Computed values

Crystal & Symmetry & System & Theory & Remark & Result & experiment \\
\hline
ordered CdS$_{0.25}$Se$_{0.25}$Te$_{0.5}$ & Cm, #8 & - & MACE-MPA-0+D3(BJ) (machine-learned potential) & - & formation energy per atom -0.5 eV atom⁻¹ & - \\
(11$\bar{2}$0)-oriented ordered AlP$_{0.5}$As$_{0.5}$ surface & R3m, #160 & 5.9 Å thick & r²SCAN & doubtful: it includes the strain energy of another functional's geometry & surface energy σ 1.0 J/m2 & - \\
TiWAl6 & C2/m & neutral W-on-Al antisite (next to 8 Al, 1 Ti and 3 W), 24-atom cell, from the pure elements & MACE-MPA-0 (machine-learned potential) & - & ΔE$_{f}$ 1.4 eV & - \\
Ni$_{2}$CdO$_{4}$ & I4$_{1}$/a, #88 & gallium replacing cadmium, 1/4 substitution & GGA-PBE & - & N(E) within ~0.4 eV of E$_{F}$ 0.415 states/eV per atom; spin polarisation near the Fermi level 82.25 %; net spin magnetization integrated over the cell 9.011 μ_B; largest on-site spin moment 0.891 μ_B & - \\
(11$\bar{2}$0)-oriented 2H-indium arsenide surface & - & 8.7 Å thick & GGA-PBE & - & surface energy σ 0.4 J/m2 & InAs (F-43m): surface energy 0.43 J/m² (single crystal, (110) face, indentation) \\
KTaS$_{3}$ & R3m, #160 & - & GGA-PBEsol & doubtful: the gap is so narrow that the bands may be inverted & directionally averaged hole effective mass (harmonic mean) 0.657 m0 & - \\
ordered Mg$_{0.75}$Zn$_{0.25}$O & Cmmm, #65 & neutral zinc-on-magnesium antisite defect (site 2 of 2), 32-atom supercell, referenced to the pure elements & r²SCAN & - & ΔE$_{f}$ 2.9 eV & - \\
tin monosulfide (SnS) & - & atomically thin sheet & GGA-PBEsol & - & EA 3.2 eV & - \\
rock-salt niobium carbide & - & neutral vacant carbon site, simulation box of 32 atoms & r²SCAN & - & average displacement of first-nearest-neighbor atoms away from the defect site 0.117 Å; largest displacement of a host atom 0.117 Å & - \\
ordered InSe$_{0.5}$S$_{0.5}$ & Cm, #8 & - & PBE+D3(BJ) & - & average volume per atom 28 A^3/atom & - \\
Na$_{2}$HgO$_{2}$ & I4/mmm, #139 & neutral interstitial fluorine atom, 25-atom supercell, referenced to the pure elements & SevenNet-l3i5+D3(BJ) (machine-learned potential) & - & ΔE$_{f}$ -2.1 eV & - \\
(001)-oriented ordered W$_{0.5}$Mo$_{0.5}$Si$_{2}$ surface & I4$_{1}$/amd, #141 & 7.8 Å thick & GGA-PBE & - & N(E) within ~0.2 eV of E$_{F}$ 0.467 states/eV per atom & - \\
ordered Hg$_{0.25}$Zn$_{0.75}$Te & P3m1, #156 & neutral tellurium-on-zinc antisite defect (site 1 of 3), simulation box of 32 atoms & GGA-PBE & - & average displacement of first-nearest-neighbor atoms away from the defect site 0.278 Å; largest displacement of a host atom 0.377 Å & - \\
(11$\bar{2}$0)-oriented CuPt-ordered GaP$_{0.5}$As$_{0.5}$ surface & - & 11.8 Å thick & TPSS & doubtful: it includes the strain energy of another functional's geometry & surface energy σ 0.6 J/m2 & - \\
(10$\bar{1}$0)-oriented CrMn$_{3}$Te$_{4}$ surface & P$\bar{3}$m1, #164 & 10.7 Å thick & GGA-PBEsol & not the ground state & work function Φ 4.6 eV & - \\
Ti2TaRuO8 & Immm & - & MACE-MPA-0 (machine-learned potential) & - & bulk modulus 208 GPa & - \\
WMoSe4 & - & sheet & GGA-PBEsol & - & a 3.268 Å; b-axis lattice constant 5.660 Å; avg. NN distance r$_{NN}$ 2.517 Å; thickness between the outermost atoms 3.338 Å; mean bond length at the Mo site for 6-fold coordination 2.517 Å & - \\
α-tin selenide & Pnma, #62 & atomically thin sheet, 1L nanosheet & rev-vdW-DF2 & - & avg. NN distance r$_{NN}$ 2.722 Å; thickness between the outermost atoms 2.803 Å; a 4.271 Å; b-axis lattice constant 4.341 Å & - \\
Zn$_{2}$PI & - & atomically thin sheet & HSEsol & - & calculated largest spacing between adjacent energy levels near the Fermi level 1.980 eV; calculated gap between the highest occupied and lowest unoccupied levels 1.980 eV & - \\
ThPd2H2 & P6/mmm & - & MACE-MPA-0 (machine-learned potential) & - & average volume per atom 14 A^3/atom & - \\
(110)-oriented ordered Sc$_{0.5}$Al$_{0.5}$N surface & P4/mmm, #123 & 19.3 Å thick & r²SCAN & - & avg. NN distance r$_{NN}$ 2.108 Å; geometric slab thickness excluding atomic radii 17.33 Å; minimum distance between any two atoms 1.973 Å & - \\
(11$\bar{2}$0)-oriented B$_{2}$NP surface & R3m, #160 & 8.7 Å thick & GGA-PBE & - & VBM depth below vacuum 4.7 eV & - \\
(100)-oriented TiVCo$_{2}$Si$_{2}$ surface & Pmn2$_{1}$, #31 & 7.2 Å thick & LDA & - & work function Φ 4.7 eV & - \\
(11$\bar{2}$0)-oriented ordered Ga$_{0.5}$Al$_{0.5}$N surface & P3m1, #156 & 4.7 Å thick & LDA & doubtful: it includes the strain energy of another functional's geometry & surface energy σ 2.4 J/m2 & - \\
ordered Al$_{0.75}$Ga$_{0.25}$Te$_{0.75}$Se$_{0.25}$ & Immm, #71 & - & LAK & doubtful: it includes the strain energy of another functional's geometry & formation energy per atom -0.1 eV atom⁻¹ & - \\
(11$\bar{2}$0)-oriented alpha-germanium telluride surface & R3m, #160 & 4.2 Å thick & GGA-PBEsol & doubtful: it includes the strain energy of another functional's geometry & surface energy σ 0.3 J/m2 & - \\
scandium phosphate (ScPO$_{4}$) & I$\bar{4}$, #82 & (100) surface plane, 8.6 Å thick & PBE0 & - & EA 3.3 eV & - \\
CdSc$_{2}$O$_{4}$ & R3m, #160 & - & GGA-PBEsol & - & a 6.316 Å; unit-cell parameter c 16.15 Å; density 4.755 g/cm^3; avg. NN distance r$_{NN}$ 2.059 Å; mean bond length at the Cd site for 4-fold coordination 2.273 Å & - \\
ordered W$_{0.5}$Mo$_{0.5}$SSe & Pm, #6 & atomically thin sheet, 2-layer stack & r²SCAN+D3(BJ) & doubtful & VBM depth below vacuum 5.9 eV & - \\
ordered SnS$_{1.25}$Se$_{0.5}$Te$_{0.25}$ & Cm, #8 & arsenic replacing selenium, 1/4 substitution & GGA-PBE & - & a 13.20 Å; b-axis lattice constant 7.614 Å; unit-cell parameter c 7.676 Å; average of the 3 shortest interatomic distances from the doping site 2.760 Å; per-atom volume change ΔV/V$_{0}$ -1.258 % & - \\
(001)-oriented beta-beryllium oxide surface & - & 6.7 Å thick & GGA-PBEsol & - & VBM depth below vacuum 6.9 eV & - \\
(010)-oriented ordered PdSi$_{0.5}$Ge$_{0.5}$ surface & Pmc2$_{1}$, #26 & 6.2 Å thick & GGA-PBEsol & - & surface energy σ 1.8 J/m2 & - \\